DFT results

Q: What does r2SCAN give for SnPbNa₂Cl₆ [R3, No. 146]?
A: The atomic volume is 28.7 Å3/atom.